Calculated properties

According to r²SCAN molecular dynamics, a recoiling As atom in GaAs in F-43m (bonded to 4 Ga, 144-atom cell at 0 K, kicked along [0.17 -1 0.01], 48° from pointing at a bonded neighbour, on a line that passes 1.6 Å from the Ga atom 4.4 Å ahead) (remark: not checked against measurements; from the kinematics of one head-on collision with a free atom) has a threshold Xe ion energy for any lasting displacement damage of 16.2 eV and a minimum electron kinetic energy to reach the recoil threshold for any residual lattice damage of 375 keV.

At the r²SCAN molecular dynamics level, the germanium recoil atom in ordered Si0.5Ge0.5 in F-43m (4-fold coordinated by Si, 144 atoms in the cell, 0 K, knock-on direction ≈3° from [-1-1-1] and 3° from an outward bond vector, Si atom 2.4 Å ahead and 0.1 Å off that line) (remark: not checked against measurements; from the kinematics of one head-on collision with a free atom) shows a threshold Xe ion energy for any lasting displacement damage of 12.4 eV and a minimum electron kinetic energy to reach the recoil threshold for any residual lattice damage of 293 keV.

At the r²SCAN molecular dynamics level, the magnesium recoil atom in MgO in Fm-3m (struck atom bonded to 6 O, 184 atoms per cell, 0 K, momentum transfer along [-1 -0.15 0.14], 12° off the direction to a bonded atom, O lying 2.0 Å downrange at a lateral offset of 0.4 Å) (remark: this method missed its lab check in oxides; from the kinematics of one head-on collision with a free atom) shows a threshold Xe ion energy for any lasting displacement damage of 147 eV and a minimum electron kinetic energy to reach the recoil threshold for any residual lattice damage of 556 keV.

According to r²SCAN molecular dynamics, the aluminum recoil atom in Al2O3 (corundum-type, 190-atom simulation cell at 0 K, primary knock-on atom bonded to 6 O, launched ~3° off [10-10] and 37° off the vector to a bonded neighbour, aimed to miss the Al atom 2.7 Å ahead by 0.6 Å) (remark: this method missed its lab check in oxides; from the kinematics of one head-on collision with a free atom) has a threshold Xe ion energy for any lasting displacement damage of 150 eV and a minimum electron kinetic energy to reach the recoil threshold for any residual lattice damage of 641 keV.